First-principles data

Pt<sub>2</sub>Ca<sub>3</sub>P<sub>4</sub> in C2/m, No. 12 was studied in DFT (r2SCAN), where its ρλ along the worst axis equals 68.4 ×10⁻¹⁶ Ω m².
Within r²SCAN+U shifted to the HSE06 gap, SnMn<sub>2</sub>LiO<sub>6</sub> in P1, No. 1 is found to have a calculated E<sub>onset</sub> − E<sub>g</sub> of 0.41 eV, a direct absorption onset at α = 10 μm⁻¹ of 2.15 eV, an α<sub>direct</sub> at λ = 589 nm of 6.8 per μm and an ideal solar cell efficiency for a 0.5 μm thick absorber with direct absorption only of 20.3 %.
K<sub>3</sub>V<sub>5</sub>O<sub>14</sub> (potassium pentavanadate) in P31m, No. 157 was studied in DFT (r2SCAN), where its main component V<sub>zz</sub> of the EFG tensor at K equals 1.41 ×10²¹ V/m², its η of the EFG at K equals 0.84, its magnitude of the K quadrupole coupling constant equals 2.06 MHz and its highest ν<sub>NQR</sub>(K) equals 1.15 MHz.
Within r²SCAN+rVV10, InPdTlCl<sub>6</sub> in P312, No. 149 is found to have a closest Pd–Cl contact distance of 2.52 angstrom, a closest In–Cl contact distance of 2.53 angstrom and a closest Tl–Cl contact distance of 3.14 angstrom.
Within DFT (r2SCAN), InAg<sub>6</sub>Ca<sub>5</sub> in Immm, No. 71 is found to have an ε<sub>1</sub> at 633 nm of -12 and an imaginary part of the dielectric constant at a wavelength of 633 nm of 8.8.
RhSc<sub>3</sub>Si<sub>3</sub> in C2/m, No. 12 was studied in DFT (r2SCAN), where its reflectance at a wavelength of 450 nm equals 45 %, its reflectance at a wavelength of 550 nm equals 43 %, its reflectance at a wavelength of 633 nm equals 44 % and its reflectance at a wavelength of 650 nm equals 44 %.
Within DFT (r2SCAN), Cr<sub>2</sub>V<sub>2</sub>Ti in Cmcm, No. 63 is found to have a maximum spin moment within an atomic sphere of 2.10 μB.
Within r²SCAN+rVV10, C<sub>27</sub>H<sub>41</sub>NO<sub>8</sub>S in P1, No. 1 is found to have a magnitude of the S quadrupole coupling constant of 33.7 MHz and a highest ν<sub>NQR</sub>(S) of 17.5 MHz.
Within DFT (r2SCAN), Zn<sub>3</sub>CuBa<sub>2</sub> in Fmmm, No. 69 is found to have a mean atomic volume of 27 Å³/atom.
Ge3As2P in C2/m was studied in hybrid DFT (HSE06), where its calculated minimum direct band gap equals 1.11 eV and its calculated fundamental gap including spin–orbit effects equals 0.99 eV.
MnSrGe<sub>2</sub> in P2<sub>1</sub>/m, No. 11 was studied in DFT (r2SCAN), where its ρλ along the worst axis equals 71.3 ×10⁻¹⁶ Ω m².
Ca5C4S in Cm was studied in DFT (r2SCAN), where its 3d-projected local density of states at the Fermi level per eV per calcium atom equals 0.44, its 2p-projected local density of states at the Fermi level per eV per carbon atom equals 0.20 and its 3p-projected local density of states at the Fermi level per eV per sulfur atom equals 0.034.
Np<sub>2</sub>Ag<sub>3</sub>LiS<sub>6</sub> in C2/m, No. 12 was studied in hybrid DFT (HSE06), where its calculated minimum direct band gap equals 1.57 eV.
CoPO<sub>4</sub> (cobalt(III) phosphate) in Pna2<sub>1</sub>, No. 33 was studied in r²SCAN+U shifted to the HSE06 gap, where its long-wavelength refractive index equals 1.78, its high-frequency dielectric constant equals 3.16, its optical constant n at 589 nm equals 1.88, its double refraction at long wavelengths equals 0.030, its 589 nm birefringence equals 0.042 and its Abbe's number equals 7.4.
Co<sub>2</sub>LiGe in Fm-3m, No. 225 was studied in DFT (r2SCAN), where its ε<sub>1</sub> at 633 nm equals -4.8 and its imaginary part of the dielectric constant at a wavelength of 633 nm equals 20.
Within r²SCAN+rVV10 shifted to the HSE06 gap, C<sub>6</sub>H<sub>4</sub>Cu<sub>2</sub>N<sub>4</sub>S<sub>2</sub> in P2<sub>1</sub>/c, No. 14 is found to have a calculated E<sub>onset</sub> − E<sub>g</sub> of 0.05 eV, a direct absorption onset at α = 10 μm⁻¹ of 3.33 eV, an α<sub>direct</sub> at λ = 589 nm of 0.75 per μm and an ideal solar cell efficiency for a 0.5 μm thick absorber with direct absorption only of 19.6 %.